compound; space group; theory; result
hexagonal As1 Nb3 Se3; P6_3/m; r²SCAN; "spin polarization of the current (negative for minority spin) 0.0 %; lowest plasma frequency ωp along any direction 1.37 eV; highest Drude plasma frequency along any direction 2.47 eV; ρλ 36.3 10⁻¹⁶ Ω m²; resistivity times electron mean free path along the axis where the product is smallest 20.4 10⁻¹⁶ Ω m²; resistivity × electron MFP, worst axis 59.4 10⁻¹⁶ Ω m²"
monoclinic Ac3 B2 La3 N7; Cm; r2SCAN+rVV10; "spin polarization of the current (negative for minority spin) 0.0 %; rms Fermi velocity 4.93 10⁵ m/s; lowest plasma frequency ωp along any direction 1.08 eV; ρλ 82.9 10⁻¹⁶ Ω m²; resistivity times electron mean free path along the axis where the product is smallest 44.6 10⁻¹⁶ Ω m²; resistivity × electron MFP, worst axis 198.7 10⁻¹⁶ Ω m²"
tetragonal Ca1 F1 Mg5 Tl1; P4/nmm; r2SCAN+rVV10; "spin polarization of the current (negative for minority spin) 0.0 %; rms Fermi velocity 9.03 10⁵ m/s; ρλ 19.8 10⁻¹⁶ Ω m²; resistivity times electron mean free path along the axis where the product is smallest 13.3 10⁻¹⁶ Ω m²; highest Drude plasma frequency along any direction 6.16 eV"
monoclinic Au1 Ba6 In1 N2; Cm; r²SCAN; spin polarization of the current (negative for minority spin) 0.0 %
orthorhombic In1 S4 Ta2; Pmm2; r2SCAN+rVV10; "spin polarization of the current (negative for minority spin) 0.0 %; rms Fermi velocity 3.36 10⁵ m/s; lowest plasma frequency ωp along any direction 0.86 eV; ρλ 36.5 10⁻¹⁶ Ω m²; resistivity times electron mean free path along the axis where the product is smallest 19.9 10⁻¹⁶ Ω m²; resistivity × electron MFP, worst axis 163.0 10⁻¹⁶ Ω m²"
orthorhombic Ca1 Sc3 Zn8; Pmmm; r2SCAN+rVV10; "spin polarization of the current (negative for minority spin) 0.0 %; rms Fermi velocity 5.19 10⁵ m/s; lowest plasma frequency ωp along any direction 2.86 eV; ρλ 13.6 10⁻¹⁶ Ω m²; resistivity times electron mean free path along the axis where the product is smallest 8.7 10⁻¹⁶ Ω m²; resistivity × electron MFP, worst axis 29.1 10⁻¹⁶ Ω m²"
Sc2AlSi2; P4/mbm; r²SCAN; "spin polarization of the current (negative for minority spin) 0.0 %; lowest plasma frequency ωp along any direction 3.28 eV; highest Drude plasma frequency along any direction 3.39 eV; ρλ 22.4 10⁻¹⁶ Ω m²; resistivity times electron mean free path along the axis where the product is smallest 20.7 10⁻¹⁶ Ω m²; resistivity × electron MFP, worst axis 23.4 10⁻¹⁶ Ω m²"
rhombohedral Li6 Mg1 O1; R-3m; r2SCAN+rVV10; "spin polarization of the current (negative for minority spin) 0.0 %; rms Fermi velocity 6.25 10⁵ m/s; lowest plasma frequency ωp along any direction 0.40 eV; ρλ 19.2 10⁻¹⁶ Ω m²; resistivity times electron mean free path along the axis where the product is smallest 12.9 10⁻¹⁶ Ω m²; resistivity × electron MFP, worst axis 922.3 10⁻¹⁶ Ω m²"